Mo2S2SeTe in P3m1, no. 156 by HSE06 -> theoretical energy gap 0.80 eV
Ba2Hf2N3F3 in P4mm, no. 99 by PET-MAD-S 1.6 (machine-learned potential) (remark: doubtful: it relaxed to a cell whose proportions differ from the given one's by over 8%) -> enthalpy of formation -2.49 eV/atom
Mn2AlB2 MAB phase in Cmmm, spins alternating (100) planes by LDA -> net magnetization 0.08 μ_B/atom
RhPtCu3Al10 in Pm by GGA-PBEsol -> DOS within ~0.4 eV of E_F 0.337 states/eV per atom
Sn2GeSi5 in Pmm2, no. 25 by PET-OMAD-S (machine-learned potential) -> incompressibility 69 GPa
CHfSiO6 in P1, no. 1, +1% (100) biaxial strain by GGA-PBEsol (remark: doubtful) -> electron effective mass m* 1.86 m_e
BaCaTi2O6 in P4/mmm, no. 123, -1% uniaxial deformation along [001] by PW91 (remark: doubtful) -> harmonic mean of the directional hole effective masses 1.158 m_e
platinum disulfide, nanosheet by GGA-PBE -> nearest-neighbor distance averaged over all atoms 2.403 Å, vertical height h between the lowest and highest atoms 2.463 Å, a-axis lattice constant 3.574 Å, average of the 6 shortest interatomic distances from the Pt site 2.403 Å
lanthanum cobaltite in Imma, no. 74, -3% (010) biaxial strain by r²SCAN -> theoretical energy gap 0.00 eV; vs experiment: unstrained LaCoO3 (perovskite, R-3c): band gap 0.8 eV (approximate value)
WPb2 in P6422, no. 181 by GGA-PBE -> DOS at E_F 0.808 states/eV per atom, Hill shear modulus 30.50 GPa, Hill-averaged Young's modulus 82.44 GPa, C11 116.6 GPa, C12 63.48 GPa, C13 79.81 GPa
Ba3TaTi2O9 in P4/mmm, no. 123 by GGA-PBE -> V/N 13.6 Å³ per atom
D022 vanadium trialuminide in I4/mmm, no. 139 by LDA (remark: without LO-TO splitting) -> highest-frequency Γ mode without LO–TO splitting 396 1/cm
InAlO3 in P63/mmc, no. 194, +1% (10-10) biaxial strain by r²SCAN (remark: doubtful) -> harmonic mean of the directional hole effective masses 1.504 m_e
hexagonal tungsten carbide in P-6m2, no. 187, applied [1-100]–[11-20] shear of +1.2% by rev-vdW-DF2 -> lowest zone-centre optic mode frequency (negative when imaginary) 586.3 1/cm
Ba2SnTiO6 in Fm-3m, no. 225, -2% uniaxial deformation along [110] by GGA-PBEsol (remark: doubtful) -> electron effective mass m* 0.51 m_e
SnGe7Se8 in Cm, no. 8 by PBE0@PBE -> theoretical energy gap 2.07 eV